Calculated properties

PBEsol on r2SCAN+rVV10 geometries run on unsupported 4-cation-layer (010) slab cleaved from ferroelectric o-ZrO₂ (Pca21), polar c axis, coverage of 2 H₂O per 27 Å² on each face (remark: not checked against measurements) finished: energy of the crystal that it was cut from relative to the bulk monoclinic (P21/c) phase = 52.3 meV per cation